Computed values

Q: What does DFT-r2SCAN give for HfTaCN (No. 166)?
A: The crystallographic density Dx is 14.02 g/cm3, the cohesive energy per atom is 7.88 eV atom⁻¹ and the total DOS at the Fermi energy is 0.33 per eV per atom.

Task: estimate the r2SCAN+rVV10 result for ordered Mg0.5Cd0.5Sb2 (No. 5).
Answer: crystallographic density Dx 5.57 g/cm3, energy above the lowest-energy combination of other phases 28 meV per atom and cohesive energy per atom 2.51 eV atom⁻¹

Task: estimate the DFT-r2SCAN result for orthorhombic barium cerate (No. 62).
Answer: crystallographic density Dx 6.30 g/cm3, energy above the lowest-energy combination of other phases -39 meV per atom and cohesive energy per atom 6.33 eV atom⁻¹
Experimentally, BaCeO3 (Pnma) has a density of 6.355 g/cm³ (perovskite type, X-ray cell volume).

Q: What does r2SCAN+U give for NiCo2(PO4)2 (No. 12)?
A: The crystallographic density Dx is 4.76 g/cm3 and the energy above the lowest-energy combination of other phases is 68 meV per atom.

Q: What does DFT-r2SCAN give for ErCoH6 (No. 166)?
A: The crystallographic density Dx is 6.52 g/cm3 and the energy above the lowest-energy combination of other phases is 66 meV per atom.

Task: estimate the DFT-r2SCAN result for Cs2CuSbSe4 (No. 70).
Answer: crystallographic density Dx 4.44 g/cm3, energy above the lowest-energy combination of other phases 74 meV per atom and cohesive energy per atom 2.97 eV atom⁻¹

Task: estimate the DFT-PBEsol result for NaSc3S4 (R-3m).
Answer: crystallographic density Dx 3.25 g/cm3, energy above the lowest-energy combination of other phases 6 meV per atom and total DOS at the Fermi energy 0.39 per eV per atom

Task: estimate the DFT-r2SCAN result for Ba4Ir6O19 (No. 197).
Answer: crystallographic density Dx 7.94 g/cm3, energy above the lowest-energy combination of other phases -9 meV per atom, cohesive energy per atom 5.19 eV atom⁻¹ and total DOS at the Fermi energy 0.28 per eV per atom